At the DFT-HSE06 level, the (01-12) surface of YAB (YAl3(BO3)4) [R32] (ending in O over AlBO (out of YAlB2O2), O and O, from the bulk band edges) shows an E_vac − E_CBM of 1.21 eV.
At the DFT-r2SCAN level, the (1-12) surface of La4Co3MnO12 [P-1] (ending in 4 O over O) shows a site-projected magnetic moment of the outermost Mn atoms of 2.54 μ_B.
At the DFT-r2SCAN level, Ge5TeSe4 [C2/m] shows a distance to the convex hull of 104 meV per atom, an E_coh of 3.28 eV/atom, a theoretical density of 5.78 g/cc and a heat of formation with spin-orbit effects included of -0.096 eV/atom.
At the DFT-HSE06 level, the Cu interstitial (Cu_{i}) in lithium cyanamide [I4/mmm, #139] shows a charge-state transition level (0/+) referenced to the VBM of 2.81 eV, a charge-state transition level (0/+) under the CBM of 2.08 eV, a charge-state transition level (−/0) referenced to the VBM of 3.62 eV and a charge-state transition level (−/0) under the CBM of 1.27 eV.
According to DFT-HSE06, substitutional C on the P site (C_{P}) in HgPbP14 [Pnma, #62] (on the 4c site with fractional coordinates (0.09, 0.25, 0.39)) has a charge-state transition level (−/0) referenced to the VBM of 0.64 eV and a charge-state transition level (−/0) under the CBM of 1.40 eV.
According to r2SCAN+rVV10, the (110) surface of AgInTeS [I212121] (ending in S over AgIn, from the bulk band edges) has an E_vac − E_CBM of 4.94 eV.
According to DFT-r2SCAN, BaZnSi (0001) [P6_3/mmc, #194] (terminated by half a layer of Ba over ZnSi) has a tensile surface stress τ averaged over in-plane directions of 0.3 N/m.
At the r2SCAN+rVV10 level, PuBr2F [P63/mmc] shows a calculated band gap of 0.63 eV.